DFT results

Calculations on a (1 0 1)-oriented surface of BaCl4Sr (P4/mmm) (16.3 Å thick film) with PET-OMat-S (machine-learned potential) yield a surface energy per unit area of 0.2 J/m2.
Calculations on a (0 1 0)-oriented surface of MoPt2-type Ni2V (3.5 Å thick film) with PW91 (remark: doubtful: it includes the strain energy of another functional's geometry) yield a surface energy per unit area of 3.1 J/m2.
Experiment gives Si3N4 (phase not stated) a mean surface energy of 1.8 J/m² (clean powder surface). Calculations on a (0001)-oriented surface of beta-silicon nitride (P6_3/m) (4.4 Å thick film) with PBEsol yield a surface energy per unit area of 3.1 J/m2.
Calculations on a (1 1 0)-oriented surface of L10 CuNi (P4/mmm) (13.8 Å thick film) with PBEsol (remark: doubtful: it includes the strain energy of another functional's geometry) yield a surface energy per unit area of 2.3 J/m2.
With PBEsol, we obtain for a (1 1 0)-oriented surface of AlInN2 (I-42d) (6.6 Å thick film) a surface energy per unit area of 1.9 J/m2.
Calculations on the (0001) surface of Li3Bi (P63/mmc) (17.0 Å film) with PET-MAD-S 1.6 (machine-learned potential) yield a surface energy per unit area of 0.4 J/m2.
In experiments on CaO (Fm-3m), the mean surface energy is 1.31 J/m² (298 K, surface enthalpy). Calculations on the (110) surface of rock-salt CaO (Fm-3m) (8.6 Å film) with MACE-MPA-0 (machine-learned potential) yield a surface energy per unit area of 1.5 J/m2.
Calculations on a (1 1 0)-oriented surface of CsCl-type cesium bromide (12.0 Å thick film) with PBEsol yield a surface energy per unit area of 0.2 J/m2.
With PBEsol, we obtain for the (11-20) surface of InGaTe2 (R-3m) (8.6 Å film) (remark: doubtful: it includes the strain energy of another functional's geometry) a surface energy per unit area of 0.5 J/m2.
Calculations on a (10-10)-oriented surface of 6H-zinc sulphide (11.1 Å thick film) with PET-MAD-S 1.6+D3(BJ) (machine-learned potential) yield a surface energy per unit area of 1.1 J/m2.
Calculations on a (11-20)-oriented surface of strontium nitride iodide (R-3m) (4.0 Å thick film) with CHGNet 0.3.0 (machine-learned potential) yield a surface energy per unit area of 0.2 J/m2.
With PET-OMAD-S (machine-learned potential), we obtain for a (0 0 1)-oriented surface of MoSi6W2 (C222) (19.8 Å thick film) a surface energy per unit area of 1.9 J/m2.
Calculations on the (110) surface of FeNiB (Fmmm) (7.1 Å film) with PBEsol yield a surface energy per unit area of 2.8 J/m2.
With LDA, we obtain for a (1 0 0)-oriented surface of Al2As5Ga3 (Imm2) (4.1 Å thick film) (remark: doubtful: it includes the strain energy of another functional's geometry) a surface energy per unit area of 0.7 J/m2.
When Ag (Fm-3m) is measured, the mean surface energy is 1.14 J/m². Calculations on a (0001)-oriented surface of 4H-elemental silver (P6_3/mmc) (11.7 Å thick film) with PET-OMAD-S (machine-learned potential) yield a surface energy per unit area of 1.0 J/m2.
With PBE, we obtain for a (1 0 1)-oriented surface of tetragonal Ba-122 (7.5 Å thick film) (remark: doubtful: it includes the strain energy of another functional's geometry) a surface energy per unit area of 1.1 J/m2.
Calculations on a (11-20)-oriented surface of Mg2SSe (R-3m) (9.4 Å thick film) with PBEsol yield a surface energy per unit area of 0.9 J/m2.
Calculations on the (110) surface of TiCo2Hg (Fm-3m) (8.6 Å film) with PET-OMat-S (machine-learned potential) yield a surface energy per unit area of 1.3 J/m2.
As measured, CdO (Fm-3m) has a mean surface energy of 0.5 J/m² (rough surface enthalpy from heat of dissolution of powder, heat of solution calorimetry). Calculations on the (110) surface of CdO (Fm-3m) (5.0 Å film) with BLYP (remark: doubtful: it includes the strain energy of another functional's geometry) yield a surface energy per unit area of 1.0 J/m2.
With WC, we obtain for a (11-20)-oriented surface of O3-sodium cobalt oxide (R-3m) (5.8 Å thick film) (remark: doubtful: it includes the strain energy of another functional's geometry) a surface energy per unit area of 1.8 J/m2.
With SevenNet-0 (machine-learned potential), we obtain for the (100) surface of TaW (P2/m) (9.4 Å film) a surface energy per unit area of 3.4 J/m2.
Calculations on the (110) surface of rock-salt TiN (Fm-3m) (7.5 Å film) with PBE yield a surface energy per unit area of 2.7 J/m2.
Calculations on the (11-20) surface of wurtzite CdS (P63mc) (4.2 Å film) with PET-OMat-S (machine-learned potential) yield a surface energy per unit area of 0.3 J/m2.
Calculations on the (110) surface of half-Heusler HfNiSn (F-43m) (8.6 Å film) with r2SCAN yield a surface energy per unit area of 2.1 J/m2.
Calculations on a (0 1 0)-oriented surface of AlCuPt (Ima2) (6.5 Å thick film) with SevenNet-0 (machine-learned potential) yield a surface energy per unit area of 1.1 J/m2.
Calculations on a (1 0 0)-oriented surface of Hg4Te5Zn (I-4m2) (4.6 Å thick film) with LDA (remark: doubtful: it includes the strain energy of another functional's geometry) yield a surface energy per unit area of 0.2 J/m2.
With PBE, we obtain for the (110) surface of Si2N2O (Cmc21) (4.7 Å film) (remark: doubtful: it includes the strain energy of another functional's geometry) a surface energy per unit area of 1.8 J/m2.
With SevenNet-l3i5 (machine-learned potential), we obtain for a (1 0 0)-oriented surface of CuO2Sn (P4/nmm) (5.7 Å thick film) a surface energy per unit area of 0.5 J/m2.
Calculations on the (001) surface of AuSb2 (Pa-3) (6.7 Å film) with r²SCAN+rVV10 (remark: doubtful: it includes the strain energy of another functional's geometry) yield a surface energy per unit area of 0.6 J/m2.
With MACE-MPA-0 (machine-learned potential), we obtain for a (0 1 0)-oriented surface of niobium(V) oxide (Pmmn) (12.9 Å thick film) a surface energy per unit area of 0.7 J/m2.
With PBEsol, we obtain for a (1 1 0)-oriented surface of calcium hexaboride (Pm-3m) (8.8 Å thick film) (remark: doubtful: it includes the strain energy of another functional's geometry) a surface energy per unit area of 3.1 J/m2.
Calculations on the (100) surface of SrAl4 (I4/mmm) (4.5 Å film) with MACE-MPA-0 (machine-learned potential) yield a surface energy per unit area of 0.9 J/m2.